{"formula": "bare tungsten(110)", "case": "reaction MoF6 → MoF5* + F* at a full inhibitor layer of butanal (bound by butanal → C4H7O* + ½ H2; 4.0 per nm²), less one molecule per cell,, 1.48 nm² cell", "xc": "optB88-vdW//r2SCAN+rVV10", "remark": "not checked against measurements", "apparent barrier (transition state vs. separated reactants) [eV]": -2.89, "surface reaction barrier starting from the adsorbed state [eV]": 0.01, "ETS(inhibited) − ETS(uninhibited), each at its best site [eV]": -0.18, "reaction energy before product desorption, relative to the separated reactants [eV]": -3.00}
{"formula": "clean a-HfO2 surface", "case": "reaction Ru(EtCp)2 → Ru(EtCp)* + EtCp* (Ru(EtCp)2 = bis(ethylcyclopentadienyl)ruthenium), 1.19 nm² cell", "xc": "HSE06-D3(BJ)//r2SCAN+rVV10", "remark": "r2SCAN+rVV10 missed its lab check on barriers; a lower path may exist; one patch of a glass that a learned potential made", "apparent barrier (transition state vs. separated reactants) [eV]": 0.84}